HSE12s gives the CdNaRbO2(001) surface (C2/c, no. 15) (slab thickness = 9.6 Å) a calculated band gap of 2.63 eV.
HSE06 predicts that the GaCuNiLa(11-20) surface (R3m, no. 160) (slab thickness = 10.5 Å) has a WF of 3.47 eV.
PBEsol gives neutral Ru on the Rh site (site 2 of 2) in Al6CoRh3Ru2 (I4/mmm, no. 139) (supercell of 24 atoms) a density of states within about 0.4 eV of the Fermi energy of 0.379 states/eV per atom.
PBEsol gives a neutral native Ba interstitial in Rh5Ba2Ge4 (Fmmm, no. 69) (supercell of 33 atoms) a density of states within about 0.4 eV of the Fermi energy of 0.379 states/eV per atom.
PET-OMat-S (machine-learned potential) gives Y2K4Sb2Se7I (Cm, no. 8) (near pair) a defect–defect interaction energy (negative if attractive) of 0.910 eV.
r2SCAN gives Ti3In (Fm-3m) a unit-cell parameter a of 6.638 Å.
r²SCAN+SOC gives the InCuAuY(110) surface (F-43m, no. 216) (slab thickness = 9.5 Å) (remark: doubtful: it includes the strain energy of another functional's geometry) a surface formation energy of 1.14 J/m2.
optB88-vdW predicts that Cu substituting for Ru in hcp Ru (P63/mmc) (under +1.6% of biaxial strain in the (0001) plane, 4.17% Cu) has a density of states within about 0.4 eV of the Fermi energy of 0.882 states/eV per atom.
PBEsol predicts that the Ag3Au4Pd(100) surface (I4/mmm, no. 139) (slab thickness = 4.0 Å) has a density of states within about 0.2 eV of the Fermi energy of 0.241 states/eV per atom.
MACE-MPA-0 (machine-learned potential) predicts that W3Nb5 (Cmmm, no. 65) has a bulk modulus of 243 GPa.
r2SCAN predicts that the (101) surface of ScTi2Ga4 (I4/mmm) (12.5 Å film) has a density of states within about 0.2 eV of the Fermi energy of 0.856 states/eV per atom.
rVV10 gives a sheet of CoS2O6F2 (P-3, no. 147) (1L) an effective mass of electrons of 6.64 m_e.
PBEsol predicts that neutral Sn on the Cu site in SnCuPd2 (P4/mmm, no. 123) (relative to the pure elements, supercell of 32 atoms) (remark: doubtful) has a defect formation enthalpy ΔH_f of 0.77 eV.
GAM gives Sn substituting for Bi (site 2 of 4) in La4Ni3Bi8 (P-4m2) (1 in 16) (remark: doubtful: it includes the strain energy of another functional's geometry) an energy of substitution of 0.24 eV.
HSE06 predicts that the Al3NiRh2Zr2Hf(010) surface (Amm2, no. 38) (slab thickness = 12.1 Å) (remark: doubtful: it includes the strain energy of another functional's geometry) has a surface formation energy of 2.18 J/m2.
HSE06@PBE predicts that Sn3S4Se2 (C2/m, no. 12) has a calculated smallest valence-to-conduction band gap at the same k-point of 1.746 eV.
HSEsol predicts that Al4Pt5PdCa2 (Cmmm, no. 65) has a CaPt3Al2–CaPd3Al2 mixing energy (P6/mmm endmembers as reference) of -4.412 meV atom⁻¹.
PET-MAD-S 1.6 (machine-learned potential) gives a Na-on-Al substitution in Al2Ta3C (P4132, no. 213) (1 of 8 replaced) an energy of substitution of 3.45 eV.
PET-OMat-S (machine-learned potential) gives a Sb-on-Pt substitution in PtTe5 (Cmmm, no. 65) (1 of 6 replaced) an energy of substitution of 0.99 eV.
PBEsol gives a P-on-N substitution (6-fold site) in MnMg3N3 (Cmcm, no. 63) (1 of 12 replaced) (remark: doubtful: it relaxed to a cell whose proportions differ from the given one's by over 8%) an energy of substitution of 2.62 eV.
HSE06 predicts that the SnGe(001) surface (Pmma, no. 51) (6.2 Å slab, dangling bonds saturated with H) (remark: doubtful: it includes the strain energy of another functional's geometry) has a surface formation energy with respect to the bulk and H2 molecules of 0.801 J/m2.
r²SCAN+D3(BJ) predicts that a N-on-O substitution in CdBeO2 (I-42d, no. 122) (N doping level: 3.12%) has a cell spin magnetic moment of 1 μ_B and a largest local spin magnetic moment μ_spin of 0.531 μ_B.
TASK predicts that a (001) film of ScSe2 (t ≈ 10 Å, outermost Se atoms replaced with S) has an electron affinity of 3.93 eV.
HSE06 gives a Hf-on-Ta substitution in RuMoTaTi (F-43m, no. 216) (1 of 8 replaced) an energy of substitution of 0.53 eV.